{"compound": "barium cobalt nickel germanide (Ba6Co2NiGe3)", "space_group": "No. 8", "method": "GGA-PBEsol", "density [g/cm³]": 5.005, "mean distance to the nearest neighbour [Å]": 2.823, "lattice constant a [Å]": 7.318, "lattice constant b [Å]": 12.68, "lattice constant c [Å]": 9.056, "β of the conventional cell [°]": 105.8}
{"compound": "Bi2ScSi2Zr", "space_group": "No. 99", "method": "r²SCAN", "density [g/cm³]": 7.738, "mean distance to the nearest neighbour [Å]": 2.854, "lattice constant a [Å]": 3.811, "lattice constant c [Å]": 9.018, "mean distance from the Bi site to its 9 nearest neighbours [Å]": 3.233}
{"compound": "A15 Ta3Au", "space_group": "Pm-3n", "system": "+1% uniaxial strain along [001]", "method": "r²SCAN", "density [g/cm³]": 17.27, "mean distance to the nearest neighbour [Å]": 2.681, "shortest distance from Au to its first shell of neighbours [Å]": 2.908, "longest distance from Au to its first shell of neighbours [Å]": 2.933, "mean transverse strain [%]": -0.218}
{"compound": "Br3ClTi", "space_group": "No. 9", "method": "r2SCAN+D3(BJ)", "density [g/cm³]": 3.742, "mean distance to the nearest neighbour [Å]": 2.350, "lattice constant a [Å]": 7.303, "lattice constant b [Å]": 14.90, "lattice constant c [Å]": 6.256, "β of the conventional cell [°]": 122.7}
{"compound": "Cr-Ir compound CrIr3", "space_group": "No. 221", "system": "(110) plane strained biaxially by +0.75%", "method": "r²SCAN", "density [g/cm³]": 18.72, "mean distance to the nearest neighbour [Å]": 2.682, "shortest distance from Cr to its first shell of neighbours [Å]": 2.682, "longest distance from Cr to its first shell of neighbours [Å]": 2.711, "strain normal to the (110) plane [%]": -0.341}
{"compound": "Ti2Zn2Sn", "space_group": "Cmmm", "method": "r²SCAN", "density [g/cm³]": 6.940, "mean distance to the nearest neighbour [Å]": 2.606, "lattice constant a [Å]": 4.201, "lattice constant b [Å]": 13.03, "lattice constant c [Å]": 3.019, "mean distance from the Ti site to its 13 nearest neighbours [Å]": 2.919}
{"compound": "hafnium tungsten nitride (HfW2N2)", "space_group": "No. 71", "method": "r²SCAN", "density [g/cm³]": 15.95, "mean distance to the nearest neighbour [Å]": 2.191, "lattice constant a [Å]": 3.009, "lattice constant b [Å]": 4.313, "lattice constant c [Å]": 9.213, "mean distance from the W site to its 4 nearest neighbours [Å]": 2.189}
{"compound": "Ta3TiSi8", "space_group": "C222", "method": "r²SCAN", "density [g/cm³]": 7.875, "mean distance to the nearest neighbour [Å]": 2.535, "lattice constant a [Å]": 8.354, "lattice constant b [Å]": 8.625, "lattice constant c [Å]": 4.772, "mean distance from Ti to its 10 nearest neighbours [Å]": 2.681}
{"compound": "Ba-Pt compound BaPt", "space_group": "No. 166", "method": "r²SCAN", "density [g/cm³]": 7.208, "mean distance to the nearest neighbour [Å]": 2.978, "lattice constant a [Å]": 4.559, "lattice constant c [Å]": 25.52, "mean distance from the Pt site to its 3 nearest neighbours [Å]": 2.632}
{"compound": "HfS5TeTiZr", "space_group": "No. 1", "method": "r2SCAN+D3(BJ)", "density [g/cm³]": 4.787, "mean distance to the nearest neighbour [Å]": 2.501, "lattice constant a [Å]": 6.140, "lattice constant b [Å]": 6.275, "lattice constant c [Å]": 6.280, "mean distance from S to its 3 nearest neighbours [Å]": 2.511}
{"compound": "P2SiSr", "space_group": "No. 122", "method": "r²SCAN", "density [g/cm³]": 3.206, "mean distance to the nearest neighbour [Å]": 2.453, "lattice constant a [Å]": 6.849, "lattice constant c [Å]": 7.846, "mean distance from P to its 2 nearest neighbours [Å]": 2.249}
{"compound": "KCs4CuO2Se", "space_group": "P4/mmm", "method": "HSE", "density [g/cm³]": 3.944, "mean distance to the nearest neighbour [Å]": 2.641, "lattice constant a [Å]": 5.960, "lattice constant c [Å]": 8.834, "mean distance from the Cs site to its 2 nearest neighbours [Å]": 2.999}